Computed values

We ran B3LYP-D4/C-PCM on the first transition state in the aqueous oxidation of the Ga-Sb bond of GaCl2(H2O)-SbH2 (a cluster model of GaSb) by H2O2 (3 further explicit waters, etchant at 1 mol/L, multistep oxidation; at this point: Sb-O forms, O-O breaks and 4 H transfers) and found that its Ga-Sb distance (bond to the leaving group) is 2.635 Å and its magnitude of the imaginary frequency is 509 cm-1.
We ran ωB97M-V//ωB97X-D3(BJ) on the gas-phase dissociation TiF2(NMe2)⁺ → TiF(NMe2)⁺ + F (remark: not checked against measurements) and found that its dissociation energy at 0 K is 5.44 eV.
When Cu(111) + 18.2 N/nm² (adsorbed on the bare surface) (0.66 nm² cell) is calculated with r2SCAN+rVV10 (remark: a rebuilt layer, which a real surface needn't reach), the mean Bader charge (added N bonded to 5 Cu, with at least one of those over 0.6 Å above it) is -1.24 e and the mean N-Cu bond length (added N bonded to 5 Cu, with at least one of those over 0.6 Å above it) is 1.914 Å.
We ran scalar-relativistic r2SCAN on a two-atom system of uncharged Cs and La in free space (lowest electronic state found, classical scattering by the repulsive part of the potential, by centre-of-mass energy) (remark: not checked against measurements) and found that its momentum-transfer cross section (at 100 eV) is 6.85 Å², its momentum-transfer cross section (at 300 eV) is 4.12 Å², its momentum-transfer cross section (at 1000 eV) is 2.18 Å² and its momentum-transfer cross section (at 3000 eV) is 1.15 Å².
We ran r2SCAN meta-GGA on an In atom (bonded to 6 O; to 7 O without the defect; 2.24 Å from the defect) at an O vacancy (charge +2; the missing O was bonded to 4 In; nearest metals In at 2.1 Å, In at 2.2 Å, In at 2.5 Å, In at 2.7 Å and Ga at 3.7 Å) in a-In-Ga-O (cation ratio In:Ga = 1:1) (remark: not checked against measurements; a learned potential made the glass; without the cell's charged background, about 0.2 eV higher per unit of positive charge; with the core hole its sign may differ) and found that its initial-state In 1s binding-energy shift (relative to its element's mean in the defect-free film) is -0.09 eV and its initial-state In 1s binding-energy shift (relative to the same atom without the defect) is -0.31 eV.
When Ni(CH₂CHCH)* → Ni* + CH₂CHCH* on the Ni/Si-terminated NiSi(111) surface is calculated with harmonic transition-state theory on rev-vdW-DF2 (remark: this method missed its lab check on barriers; the saddle has no imaginary mode on a rigid slab), the log10 of the forward rate constant in s⁻¹ (200 °C) is 5.5, the log10 of the forward rate constant in s⁻¹ (300 °C) is 6.8, the log10 of the forward rate constant in s⁻¹ (400 °C) is 7.6 and the log10 of the backward rate constant in s⁻¹ (300 °C, per site at unit coverages) is 6.3.
When Ru(CH2CHCHCH)(PhEt) adsorbed on Ru(10-11) (PhEt: ethylbenzene) is calculated with rev-vdW-DF2 (remark: this method missed its lab check), the formation energy (against Ru(s), CH4(g) and H2(g)) is 8.66 eV.
We ran RPBE//r2SCAN+rVV10 on the reaction Cl* + H* → HCl(g) (recombinative desorption) at neighbouring atoms of two dimers in one row (Si-Cl and C-H) on otherwise H-passivated Si(001)-2×1 surface (2.36 nm² cell) (remark: r2SCAN+rVV10 missed its lab check on barriers; a higher saddle may lie on the way; a lower path may exist; other bonds change too; the saddle may be that of another motion; the surface rearranged as it relaxed) and found that its activation barrier is 3.29 eV, its reverse barrier (from the adsorbed products) is 0.07 eV and its overall barrier (largest rise from any state to a later one, desorption included) is 3.29 eV.
We ran r2SCAN meta-GGA on the 11 non-hydroxyl O atoms (those within 4 Å of the defect) at interstitial H (charge +1; as a hydroxyl; nearest metals Zn at 2.3 Å, Ga at 2.4 Å, In at 2.5 Å, In at 2.8 Å and Zn at 3.0 Å) in a-InGaZnO₄ model prepared by cooling at 3 K/ps (remark: not checked against measurements; a learned potential made the glass; includes a lasting rearrangement of the glass; without the cell's charged background, about 0.2 eV higher per unit of positive charge) and found that its mean initial-state O 1s binding-energy shift (relative to the same atoms without the defect) is 0.06 eV.
When P42/nmc La:ZrO₂ (12.5% La on the cation sublattice, 3.12% compensating V_O on the O sublattice, dopants filling adjacent (010) cation planes in sequence, indexed in the polar-phase cell) (stress-free, Zr28La4O62 cell) is calculated with HSE06 hybrid DFT (remark: not checked against measurements; the tetragonal cell is distorted, and is tetragonal only on average), the shortest edge of the pseudocubic cell is 5.157 Å, the middle edge of the pseudocubic cell is 5.177 Å and the longest edge of the pseudocubic cell is 5.205 Å.
When a two-atom system of uncharged Nb and Ba in free space (lowest electronic state found) is calculated with scalar-relativistic r2SCAN, the energy of the next electron configuration found above the lowest (0.8 Å apart) is 0.70 eV, the energy of the next electron configuration found above the lowest (1.1 Å apart) is 0.17 eV, the energy of the next electron configuration found above the lowest (1.2 Å apart) is 0.22 eV, the energy of the next electron configuration found above the lowest (1.3 Å apart) is 0.46 eV, the energy of the next electron configuration found above the lowest (1.4 Å apart) is 0.43 eV and the energy of the next electron configuration found above the lowest (1.5 Å apart) is 0.02 eV.
When an O atom (bonded to 2 In and 1 Ga; 3.00 Å from the defect) at an O vacancy (charge 0; the missing O was bonded to 1 In and 2 Ga; nearest metals Ga at 1.5 Å, In at 1.7 Å, Ga at 2.9 Å, In at 3.0 Å and Zn at 3.2 Å) in amorphous oxide with a metal composition of In:Ga:Zn = 4:2:3 is calculated with r2SCAN meta-GGA (remark: not checked against measurements; a learned potential made the glass; with the core hole its sign may differ), the initial-state O 1s binding-energy shift (relative to its element's mean in the defect-free film) is -0.18 eV and the initial-state O 1s binding-energy shift (relative to the same atom without the defect) is -0.23 eV.
We ran RPBE//r2SCAN+rVV10 on the etch step F2(g) → F (on a further Ge) + F (on a further Si), with the surface's Ge-Si parted (the first reaction of F2 near the Si-Ge back bond of (*Ge)SiF3; once the site has reacted with 2 F2) on Si0.5Ge0.5(100)-(2×1), with one F on each dimer atom (at a site where one Ge atom starts bonded to Si at 2.36, Ge at 2.43, Ge at 2.44, Ge at 2.45 Å, 1.22 nm² cell) (remark: r2SCAN+rVV10 missed its lab check on barriers; another bond may react more easily; one random arrangement of the alloy; the saddle may be that of another motion) and found that its activation barrier (from the adsorbed state) is 0.19 eV, its transition-state energy (relative to the separated reactants) is 0.31 eV, its reverse barrier is 6.68 eV and its overall barrier (largest rise from any state to a later one) is 0.31 eV.
We ran LAK on r2SCAN+rVV10 geometries on 2H-phase MoTe₂ (P63/mmc) with 12.5% substitution of Ta for Mo (dopant density 1.6×10²¹ cm⁻³) (bulk layered crystal, periodic array of neutral dopants, at the undoped r2SCAN+rVV10 lattice, no spin-orbit coupling) (remark: not checked against measurements; the sampled k-points may miss some valleys) and found that its Fermi level below the valence band edge (undoped host with as many holes in jellium) is 0.226 eV.
We ran HSE06 hybrid DFT on Ni on a lattice site (NiSi) in Si-I (net spin 1 μB at charge +1 and 0 μB at charge 0) (remark: the spin is unsure; such values missed their lab check) and found that its relaxation energy (charge +1, from the geometry of charge 0) is 0.13 eV, its Huang Rhys factor (charge +1, from the geometry of charge 0) is 7.4, its effective phonon energy (charge +1, along the +1/0 configuration coordinate) is 18 meV, its relaxation energy (charge 0, from the geometry of charge +1) is 0.16 eV, its Huang Rhys factor (charge 0, from the geometry of charge +1) is 8.4 and its effective phonon energy (charge 0, along the +1/0 configuration coordinate) is 19 meV.
When an O atom (bonded to 2 In and 2 Zn; 2.79 Å from the defect) at an O vacancy (charge 0; the missing O was bonded to 4 In; nearest metals In at 1.8 Å, In at 2.2 Å, In at 2.3 Å, In at 2.5 Å and In at 3.7 Å) in amorphous oxide with a metal composition of In:Ga:Zn = 5:1:3 is calculated with r2SCAN meta-GGA (remark: not checked against measurements; a learned potential made the glass; with the core hole its sign may differ), the initial-state O 1s binding-energy shift (relative to its element's mean in the defect-free film) is 0.51 eV and the initial-state O 1s binding-energy shift (relative to the same atom without the defect) is 0.18 eV.
We ran r2SCAN meta-GGA on the interstitial O₂ molecule in Ga₂O₃ (amorphous) (charge -2, as a peroxide ion, with O bonded to Ga at 1.86 Å, and O bonded to Ga at 1.84 Å) (remark: a learned potential made the glass) and found that its O-O bond length is 1.485 Å, its highest harmonic wavenumber of the defect's atoms, with the host held is 895 cm-1 and its mean Bader charge of that O is -0.70 e.
We ran DFT (PBEsol) on polar orthorhombic (Pca2_1) HfO₂, Y on 6.25% of cation sites, Si on 3.12% of cation sites, compensating O vacancies on 1.56% of O sites (stress-free, one quasi-random Hf29Y2SiO63 cell, uniform polarization reversal with oxygen crossing the cation planes, through Pbcm) (remark: the same calculation in r2SCAN+rVV10 missed its lab check; real films switch at far lower fields) and found that its intrinsic coercive field from the path's steepest slope (forward) is 21.2 MV/cm and its intrinsic coercive field from the path's steepest slope (backward) is 21.5 MV/cm.
When the reaction N-AlMe(OiPr)* + H → N-AlMe* + iPrOH (ligand's removal by a hydrogen atom; following N-H* + AlMe2(OiPr) → N-AlMe(OiPr)* + CH4; the grafted Al is bonded to one N and one NH2 of the surface) on AlN(10-10), with one NH2 on each top Al and one H on each top N (0.93 nm² cell) is calculated with rev-vdW-DF2//r2SCAN+rVV10 (remark: not checked against measurements), the activation barrier (from the adsorbed state) is 0.51 eV, the transition-state energy (relative to the separated reactants) is 0.17 eV, the reverse barrier (from the adsorbed products) is 0.10 eV and the overall barrier (largest rise from any state to a later one, desorption included) is 0.77 eV.
We ran HSE06 hybrid DFT on a P dopant on a Si site paired with a B dopant on a Si site (PSi–BSi) in beta-Si₃N₄ (charge +1, spin 1/2, about C1 symmetry, nucleus: B with 4 N at 1.56 to 1.71 Å, part of the defect, 1.71 Å from the atom with the most spin) (remark: in a test radical the isotropic part was over 25% off the all-electron value) and found that its principal ¹¹B hyperfine value (smallest in size) is -11.1 MHz, its principal ¹¹B hyperfine value (middle in size) is -16.0 MHz, its principal ¹¹B hyperfine value (largest in size) is -16.8 MHz and its core-polarization part of the isotropic ¹¹B hyperfine coupling is 1.63 MHz.
We ran r2SCAN+rVV10 on the reaction Ca* + F* + CH4(g) → Ca(CH3)* + HF(g) at a top Ca atom (originally bonded to 7 F) on CaF₂(111) (1.52 nm² cell) (remark: not checked against measurements) and found that its reaction energy of the ligand's uptake is 3.21 eV.
We ran ωB97M-V//ωB97X-D3(BJ) on the gas-phase dissociation SiH2(OiPr)⁻ → SiH(OiPr)⁻ + H (remark: not checked against measurements) and found that its dissociation energy at 0 K is 3.27 eV.
When the gas-phase dissociative electron attachment e⁻ + Hf(SiMe3)(OMe)3 → Hf(SiMe3)(OMe)2⁻ + OCH3 is calculated with PBE0-D3(BJ)//ωB97X-D3(BJ) (remark: not checked against measurements), the thermochemical threshold energy at 0 K is 4.95 eV.
We ran optB88-vdW//rev-vdW-DF2 on the IrF₂(a) + H(a) → IrF(a) + HF(a) step at the silicon-terminated (011) plane of IrSi (indexed with b < a < c) (remark: the same calculation in rev-vdW-DF2 missed its lab check; an earlier saddle may be higher) and found that its activation barrier from the separately adsorbed reactants is 0.07 eV.